DFT results

With r²SCAN+rVV10, we obtain for pseudomorphic Hf/ZrN(100) with a clean substrate surface (2 monolayers) a workfunction of 4.19 eV, a min. distance, first deposited layer to substrate nitrogen atoms of 2.23 angstrom, an absolute value of the Hirshfeld-projected spin moment per atom, top layer of 0.49 Bohr magnetons and an εd − EF (top layer) of 1.76 eV.
With ωB97X-D3(BJ), we obtain for gaseous GeH2Br (name: bromogermyl radical) a stockholder (Hirshfeld) charge on Ge of 0.23 e, a Hirshfeld charge q(H) per atom of -0.04 e, a stockholder (Hirshfeld) charge on Br of -0.15 e, a Hirshfeld spin population on the Ge atom of 0.74, an integrated spin density on each H atom (Hirshfeld partitioning) of 0.07 and a Hirshfeld spin population on the Br atom of 0.12.
With rev-vdW-DF2, we obtain for CHC* dissociation into CH* and C* on Ru(0001) with 5.9 preadsorbed I atoms per nm² (lateral cell area: 1.02 nm²) a stretched C–C distance of the dissociating bond in the transition state of 1.98 angstrom, a transition-state imaginary-mode wavenumber with immobile slab atoms, sign dropped of 447 cm^-1, a net charge on the adsorbate at the saddle point (Bader partitioning) of -0.83 e and a ZPE correction to the forward barrier of -0.05 eV.
With RPBE//r²SCAN+rVV10, we obtain for the reaction HCl(g) → HCl(surface, split or whole) on AlN(10-10), with one NH2 on each top Al and one H on each top N, after adsorbing 6.5 HCl per nm² (A = 0.93 nm² per surface cell) (remark: not checked against measurements) a mean energy change of the reaction on going from zero to this coverage of -1.01 eV and a mean reaction energy between 4.3 nm⁻² and this coverage of -1.39 eV.
With PBEsol, we obtain for the CsCl-type NiAl(110) / 12.1 C atoms per nm² / CsCl-type NiAl(110) junction (listed from the bottom up, close-packed rows parallel) (remark: the same calculation in r2SCAN missed its lab check; an idealized interface) a W_sep (weakest cleavage plane) of 2.35 J m⁻².
Calculations on fluorine incorporated in place of oxygen in the amorphous InGaZnO4 network (at an O site originally bonded to Ga at 1.93 Å, Zn at 1.95 Å, Ga at 1.97 Å, Fermi level at the conduction band minimum, against ½F2 and ½O2) with HISS (remark: a learned potential made the glass; not checked against measurements; one site in one model) yield an E_f (q = +1) of -1.47 eV.
With r²SCAN+rVV10, we obtain for HfCl4 adsorbed on a full inhibitor layer of ethanol (bound by EtOH → C2H5O* + ½ H2; 6.7 per nm²) on bare TiN(100) (1.78 nm² cell) (remark: not checked against measurements) a molecular ΔE_ads (negative for binding) of -0.38 eV.
With r2SCAN, we obtain for shear displacement by [010] across the (201) plane in orthorhombic SnAg3 (Pmmn) (glide-plane interlayer distance 1.70 Å, b the shortest and a the longest cell axis) (remark: not checked against measurements) an unstable stacking energy, atoms relaxed only perpendicular to the fault plane of 728 mJ/m², a fractional slip displacement at the energy maximum, relaxed only along the plane normal of 0.5 and a theoretical shear strength from the maximum slope of the γ-surface slip path, with relaxation only perpendicular to the slip plane of 5.45 GPa.
Calculations on one Ge-for-Si substitution 0.5 Å deep in tetragonal MoSi2(112) with Si termination with BEEF-vdW on rescaled rev-vdW-DF2 geometries (remark: the same calculation in rev-vdW-DF2 missed its lab check on pure metals) yield a Ge-for-Si substitution energy vs. solid germanium and silicon of 0.05 eV and a segregation energy relative to the equivalent site 4.4 Å below the surface (negative if this site is favored) of -0.64 eV.
Calculations on the reaction [C4H8O]H* + MoO2Cl2 → [C4H8O]MoO2Cl* + HCl at a full inhibitor layer of butanal (bound by butanal + H* → C4H9O*; 3.0 per nm²) on hydroxylated monoclinic ZrO2(-111) with 4.5 bridging OH nm⁻² (slab cell with a surface area of 1.33 nm²) with ωB97M-V//r²SCAN+rVV10 (remark: not checked against measurements) yield an apparent activation energy relative to the separated reactants of -1.07 eV, a reaction barrier from the adsorbed state of 0.35 eV, an E(adsorbed products) − E(separated reactants) of -1.69 eV and a reaction energy from the separated reactants to the separated products of -1.39 eV.
With transition-state theory on rev-vdW-DF2//r²SCAN+rVV10, we obtain for bis(tert-butylimido)bis(dimethylamido)molybdenum adsorbed on a full inhibitor layer of trimethoxy(propyl)silane (bound by Si(nPr)(OMe)3 → SiC5H13O2* + CH2O* + ½ H2; 2.0 per nm²) on bare Mo(110) (1.54 nm² cell, gas at 10 Pa) (remark: not checked against measurements; with estimated vibrations) a lg θeq for molecular adsorption at 250 °C, with no reactions considered of -9.3.
With B3LYP-D4/C-PCM, we obtain for the W–O bond-breaking reaction with two HF in aqueous etching of WO3, modeled by the WO2(OH)-OWO2OH cluster (reactants plus 3 explicit H2O, preformed etchant complex conc. 1 M, incoming group attaches to the metal first) (remark: this method missed its lab check; rough, as its top isn't a saddle; the metal has fewer neighbors than in many solids, so may react far more easily than its film; the metal may hold too few waters; ωB97M-V's barriers on metals are below measured ones; forms with a further bridge, which can be much lower, were left out) a free energy rise between the two structures that determine the ωB97M-V barrier (25 °C) of 50.6 kJ/mol.